monoclinic ZrO<sub>2</sub>, La<sub>Zr</sub>-N<sub>O</sub> complex, charge +1, spin 1/2, on the O site with 3 Zr at a mean 2.09 Å, about C1 symmetry, nucleus: O with 3 Zr at 2.08 to 2.17 Å, 2.62 Å from the atom with the most spin by PBEsol on HSE06 geometries -> ¹⁷O isotropic hyperfine coupling constant -3.95 MHz, anisotropic ¹⁷O hyperfine coupling constant b (A∥ = a + 2b) -6.23 MHz, e²qQ/h for ¹⁷O 0.50 MHz, site spin magnetisation (Voronoi-cell integration) 0.042 electrons
monoclinic HfO2 (P21/c), C on O's site next to Mg on Hf's site, charge -1, spin 1/2, on the O site with 3 Hf at a mean 2.08 Å, about C1 symmetry, nucleus: O with 1 C at 1.39 Å, 1 Mg at 2.12 Å and 2 Hf at 2.22 to 2.72 Å, 1.39 Å from the atom with the most spin by PBEsol on HSE06 geometries (remark: this charge is never the stable one) -> ¹⁷O isotropic hyperfine coupling constant -6.89 MHz, anisotropic ¹⁷O hyperfine coupling constant b (A∥ = a + 2b) -18.9 MHz, e²qQ/h for ¹⁷O -7.67 MHz, site spin magnetisation (Voronoi-cell integration) 0.120 electrons